DFT results

formula; symmetry; case; method; remark; result
polar orthorhombic (Pca21) HfO2 with Y on 6.25% of the cation sites, Ti on 3.12% of the cation sites and compensating vacancies on 1.56% of the O sites; -; stress-free, one quasi-random Hf29Y2TiO63 cell, uniform polarization reversal with the polar and spacer layers swapping roles; r2SCAN+rVV10; another path to the same state is lower; "average volume per cation in the transition-state structure 35.50 Å3; calculated energy band gap (at the transition state) 3.6 eV"
OH-terminated amorphous Ta2O5 (4.7 OH nm⁻²); -; reaction MoO2Br2 → MoO2Br* + Br*, 1.27 nm² surface unit cell, gas-phase pressure of 10 Pa; transition-state theory on rev-vdW-DF2//r2SCAN+rVV10; "this method missed its lab check on sticking probabilities; a higher saddle may lie on the way; includes a surface proton's move; one patch of a glass that a learned potential made; other bonds change too; the saddle may be that of another motion; the slab has a lower form; with estimated vibrations"; log10(k/s⁻¹) from the adsorbed state at 250 °C 11.6
hydroxylated anatase TiO2(001), with 4.7 terminal OH per nm²; -; reaction O-H* + InMe3 → O-InMe2* + CH4 (first ligand exchange), 1.28 nm² cell; r2SCAN+rVV10; not checked against measurements; "reactant adsorption energy (negative if bound) -0.98 eV; reaction energy at the most stable site found, from separated reactants to separated products -2.40 eV"
neutral W atom interacting with a neutral Re atom in vacuum; -; lowest electronic state found, unrestricted calculation; scalar-relativistic r2SCAN; -; "expectation value of the S² operator with the atoms 0.45 Å apart 0.75; expectation value of the S² operator with the atoms 0.5 Å apart 0.75; expectation value of the S² operator with the atoms 0.6 Å apart 1.76; expectation value of the S² operator with the atoms 0.7 Å apart 3.75; expectation value of the S² operator with the atoms 0.8 Å apart 3.76; expectation value of the S² operator with the atoms 0.9 Å apart 1.39"
reaction TiCpNCl2* → TiNCl2* + (Cp)* on N/Ti-terminated TiN(100); -; -; rev-vdW-DF2; this method missed its lab check; energy barrier for the surface reaction from the adsorbed initial state 1.80 eV
layered hexagonal (held flat) AlN; -; clamped to the wurtzite phase's (0001) plane at 0% biaxial strain; LDA; not checked against measurements; ΔE vs. wurtzite film 405.3 meV per formula unit
alpha-quartz SiO2; P3221; Ir on Si's site; r²SCAN; the spin is unsure; "N_unpaired (q = +2) 1; N_unpaired (q = +1) 0.0; N_unpaired (q = 0) 3; N_unpaired (q = -1) 2; N_unpaired (q = -2) 1; N_unpaired (q = -4) 1"
4H-silicon carbide; -; point defect Ta(C), substitutional site 2a, coordination number 4 with Si ligands, mean bond length at the site 1.89 Å; r2SCAN with HSE06 band edges; a further charge may be stable; "most positive thermodynamically stable charge state 3 e; lowest stable charge state -1 e"
Sc at the Σ5 (210)[001] symmetric tilt grain boundary in fcc Cu; -; taking the place of copper atoms, 7.0 solute atoms per square nanometre; PBEsol + Landauer transport; "the same calculation in r2SCAN missed its lab check on pure metals' clean boundaries; the solute changed the boundary's structure; may not be converged"; "solute-induced increase in specific grain boundary resistance 0.361 fΩ m²; ASR (area-specific resistance) 0.500 fΩ m²; mean electron reflectivity 36.7 %; conductance per area from the Landauer formula 0.7344 ×10¹⁵ S/m²"
CH2CCH adsorbed on N-terminated ε-TaN(10-11); -; -; rev-vdW-DF2; -; "q_ads (Bader) -1.50 e; Δφ on adsorption at 1.12 nm² per adsorbate 0.14 eV; upper end of the adsorbate's harmonic vibrational spectrum 3027 cm-1"
adsorbed SiH3CH3 on Si-terminated Mo3Si(110); -; -; detailed balance with unit sticking on rev-vdW-DF2; this method missed its lab check on binding energies; "log10(k_des/s⁻¹) at 200 °C 2.0; log10(k_des/s⁻¹) at 300 °C 4.6; log10(k_des/s⁻¹) at 400 °C 6.3"
amorphous InGaZnO4; -; "Ga atom (with a share of the trapped electrons; neighbours O at 1.92, 1.96 and 1.97 Å; nearest metal Zn at 2.46 Å; 2.87 Å from the defect) at an O vacancy holding one H (charge -1; as H on metal; the missing O was bonded to 1 In, 2 Ga and 1 Zn; nearest metals Zn at 1.8 Å, Ga at 2.2 Å, Ga at 2.4 Å, In at 2.5 Å and Ga at 2.9 Å)"; LAK on r2SCAN geometries; "such values missed their lab check; a learned potential made the glass; it may ionize in a larger cell; metals trap two of the electrons, and in HSE06 such forms are almost never as stable as charge +1; includes a lasting rearrangement of the glass"; "⁷¹Ga NMR quadrupolar coupling parameter C_Q -26.7 MHz; EFG asymmetry parameter η 0.70"
organosilicate glass (SiCOH) with 25% of its bridges as Si-CH2-Si (Si32C16O48H32 model); -; reaction Si-O + HF → Si-F + H-O of one molecule with one Si-O bond, scissile bond of 1.63 Å chosen to give a low-energy transition structure, attacked Si center bearing 3 O and 1 C, departing O 2-fold coordinated by Si with a bond angle of 138°; rev-vdW-DF2 on r2SCAN+rVV10 geometries; "the same calculation in r2SCAN+rVV10 missed its lab check on reaction energies; the glass is a bond-switching model"; reaction energy ΔE referenced to the isolated molecule and the bare glass, negative if favorable -0.34 eV
reaction Co(tmeda)* → Co(CH3N(CH3)CH2CHN(CH3)CH3)* + H* on Si-terminated CoSi2(111); -; tmeda: tetramethylethylenediamine; harmonic transition-state theory on r2SCAN+rVV10//rev-vdW-DF2; "the same calculation in rev-vdW-DF2 missed its lab check on barriers; the barrier may be too low, as DFT didn't follow the whole path"; "log10 of the forward rate constant in s⁻¹ at 200 °C 5.5; log10 of the forward rate constant in s⁻¹ at 300 °C 6.9; log10 of the forward rate constant in s⁻¹ at 400 °C 7.9; log10 of the reverse rate constant in s⁻¹ at 300 °C, per site at unit coverages 4.4"
amorphous 10:1:1 indium-gallium-zinc oxide; -; "O atom (bonded to 4 In; 3.06 Å from the defect) at interstitial H (charge +1; as a hydroxyl; nearest metals In at 2.5 Å, In at 2.6 Å, In at 2.6 Å, In at 2.9 Å and In at 3.1 Å)"; LAK on r2SCAN geometries; "such values missed their lab check; a learned potential made the glass"; oxygen-17 quadrupolar coupling C_Q 1.22 MHz
gas-phase dissociative electron attachment e⁻ + PbMe2 → PbMe + CH3⁻; -; -; PBE0-D3(BJ)//ωB97X-D3(BJ); not checked against measurements; reaction threshold energy from thermochemistry at 0 K 1.91 eV
F-terminated Ge dangling bond (Ge2O≡Ge-F) near the GeO2/Ge(001) interface; -; z = 0.8 Å into Ge, with z = 0 at interface 1; HSE06; "one site in one model; the site was built around H, so may be tight; a lower structure may be missing; not checked against measurements"; "Eb (positive if bound) vs. F_i at a depth of 7.5 Å in Ge, at EF = Ev(Ge) 2.08 eV; binding energy EB (reference: F interstitial 7.5 Å into the Ge, EF = (EC + EV)/2 in Ge, positive means bound) 1.87 eV; binding energy with respect to the fluorine interstitial 7.5 Å deep in the germanium (positive when bound) for a Fermi level at the germanium conduction band edge 1.21 eV"
polar orthorhombic (Pca21) ZrO2 with Ti on 6.25% of the cation sites; -; (111) film at +1% biaxial strain, one quasi-random Zr30Ti2O64 cell, lowest unconstrained path found for polarization reversal in 32 formula units; PBEsol; not checked against measurements; polarization reversal barrier 25.8 meV per formula unit
S-doped InAs (F-43m, 6.25% of As sites substituted, 1.1×10²¹ cm⁻³); -; ordered doping with neutral centers, lattice parameters constrained to undoped r2SCAN+rVV10 values, excluding spin-orbit coupling; LAK on r2SCAN geometries; not checked against measurements; "Fermi velocity relative to that of the undoped band, corrected for supercell zone folding 0.99; Fermi-surface spectral weight of the unfolded band 87 %; S-projected weight of the band at EF 5.0 %; projection of the pristine host band onto the atom the dopant replaces, at the Fermi surface 2.9 %"
clean copper (111) versus OH-terminated amorphous Ta2O5 (4.7 OH/nm²); -; initial uptake of bis(cyclopentadienyl)dimethylhafnium with no inhibitor, precursor pressure at the surface 10 Pa; transition-state theory on rev-vdW-DF2//r2SCAN+rVV10 (no better than guessing on published processes); "this method missed its lab check on sticking probabilities; first steps on ideal surfaces, not a film's selectivity; one patch of a glass that a learned potential made; the limits are for a further step that takes 1 s or no time; the slab has a lower form; this approach missed its lab check on selectivity; uptake on Cu(111) may be too high; uptake on Ta2O5 may be too high"; "log10 uptake-rate ratio, Cu(111) over Ta2O5, at 150 °C (lower bound) -12.9; log10 uptake-rate ratio, Cu(111) over Ta2O5, at 250 °C (lower bound) -11.8; log10 uptake-rate ratio, Cu(111) over Ta2O5, at 350 °C (lower bound) -10.5; upper limit of log10(R_Cu(111)/R_Ta2O5) for uptake at 150 °C -7.3; upper limit of log10(R_Cu(111)/R_Ta2O5) for uptake at 250 °C -7.0; upper limit of log10(R_Cu(111)/R_Ta2O5) for uptake at 350 °C -6.5"
oxygen vacancy (V_O) in amorphous indium gallium zinc oxide with In:Ga:Zn = 3:2:1; -; 174-atom model no. 7, EF = E_CBM, chemical potential from ½O2; HSE06; "a learned potential made the glass; not checked against measurements"; ΔEf(min) + ΔEm(long-range) for charge state +2 3.30 eV
w-AlN with 6.25% O on the anion sublattice and 2.08% compensating vacancies on the cation sublattice; -; Al47N45O3 supercell, cell shape and volume relaxed to zero stress; r2SCAN+rVV10; -; "crystallographic density 3.253 g/cm3; effective polar phonon wavenumber perpendicular to c 679 cm-1; effective polar-mode frequency along the c-axis 602 cm-1"
gas-phase reaction MoOF4 + cyclo[NHSiH2NHSiH2] → MoO(NHSiH2NHSiH2F)F3; -; "second reactant: a molecular model of a silazane ring of two Si; surface modeled: silicon nitride"; transition-state theory with Eckart tunneling on PBE0-D3(BJ)//ωB97X-D3(BJ); "not checked against measurements; a structure keeps a stray imaginary mode; overstated, as the saddle lies below the reactants"; "log10 k at 100 °C (high-pressure limit, k in cm³ molecule⁻¹ s⁻¹) -10.6; log10 k at 200 °C (high-pressure limit, k in cm³ molecule⁻¹ s⁻¹) -11.5; log10 k at 300 °C (high-pressure limit, k in cm³ molecule⁻¹ s⁻¹) -12.1; log10 k at 400 °C (high-pressure limit, k in cm³ molecule⁻¹ s⁻¹) -12.5"
the gas-phase dissociative ionization e⁻ + HfF(NH3) → Hf(NH3) + F⁺ + 2 e⁻; -; -; B2GP-PLYP-D3(BJ)//ωB97X-D3(BJ); not checked against measurements; reaction threshold energy from thermochemistry at 0 K 24.60 eV
an O vacancy near the interface of monoclinic HfO2(001) on amorphous SiO2; -; 2.5 Å into the monoclinic HfO2 from interface 1, total charge +2, reaction: H in the O vacancy + H on a nearby anion → the vacancy + H2; r²SCAN; "one path at one site in one model; not checked against measurements"; "activation barrier in the forward direction 1.06 eV; back-reaction barrier, Eb,rev 0.64 eV; ΔE_rxn 0.41 eV"
ionizing collision of an electron with a free TiFCl2 molecule producing TiFCl + Cl⁺ + 2e; -; -; r2SCAN-D4//ωB97X-D3(BJ); not checked against measurements; reaction threshold energy from thermochemistry at 0 K 17.87 eV
an O vacancy with added 2 H near the interface of HfO2 on Si(001); -; 0.3 Å into the amorphous HfO2 from interface 1, the upper (001) face of Si against HfO2; HISS; "one site in one model; the defect moves or rebonds away from this site; a nearby site is lower; the passivant doesn't stay bonded at the defect; its depth differs with its charge; not checked against measurements"; energy of passivation with H2 molecules as the source or sink of atoms (EF midway between the Si VBM and CBM, negative if exothermic) -0.62 eV
S in place of one Si atom in the top plane of the Si-terminated C54-TiSi2(111) surface; -; axes a < b < c; BEEF-vdW on rescaled rev-vdW-DF2 geometries; "the same calculation in rev-vdW-DF2 missed its lab check on pure metals; the clean surface is partly reconstructed"; "reaction energy for substituting S for Si, consuming H2S(g) and releasing H2(g) and Si(s) -1.24 eV; solute segregation energy (zero at the corresponding site 4.4 Å deep, negative where this site is more stable) -1.50 eV"
a-Si3N4 with 4.3 NH2/nm² and 4.3 NH/nm²; -; reaction NH2* + tBuCOOH → O2CtBu* + NH3 (tBuCOOH = pivalic acid), 1.16 nm² periodic slab model; r2SCAN+rVV10; "this method missed its lab check on barriers; its edge-sharing tetrahedra may be unusually reactive; one patch of a glass that a learned potential made; the slab has a lower form"; "activation barrier from the adsorbed state 0.80 eV; apparent barrier (transition state vs. separated reactants) -0.27 eV"
rupture of the Zr–N bond of ZrF3-NHZr(OH)3 (a molecular model of the oxidised surface of zirconium nitride) by the HF2⁻ anion in water; -; microsolvated by 3 extra waters, 1 mol/L etchant, metal binds the entering ligand first; ωB97M-V/C-PCM//B3LYP-D4; "this method missed its lab check; another path, with a much lower barrier, may be taken instead; the metal has fewer neighbors than in many solids, so may react far more easily than its film; the metal may hold too few waters; ωB97M-V's barriers on metals are below measured ones; forms with a further bridge, which can be much lower, were left out"; "overall free-energy barrier ΔG‡ (25 °C, largest climb from the reactants or any earlier minimum) 95.0 kJ/mol; decadic logarithm of the Eyring–Polanyi rate per bond in s⁻¹ at 25 °C with etchant at 1 mol dm⁻³ -3.8"
freestanding (011)-oriented Hf0.5Zr0.5O2 thin film 8 cation layers thick, cut from the ferroelectric orthorhombic Pca2_1 phase; -; P ∥ c, alt. Hf/Zr planes, O swapped for NH on both sides, 3 per side per 37 Å²; LDA on r2SCAN+rVV10 geometries; "not checked against measurements; includes the effect of the field from its faces' net charge; it may have no barrier to the lower form; rough, as the bare film leaves this phase; only metastable"; surface functionalization energy per O replaced by NH (from the bare film, reactant NH3, byproduct H2O, negative if downhill) 1.214 eV
B2 nickel monoaluminide; -; point defect Re(Al); RPBE; not checked against measurements; "V_rel 3.0 Å3; site-projected magnetic moment at the solute, μ_solute 0.6 μB; total magnetization change on defect formation 1.2 μB; slope of the defect formation energy versus biaxial strain in the (001) plane (tensile positive) -19 meV/%; strain derivative of the defect formation energy under uniaxial tension along [100] -6 meV/%"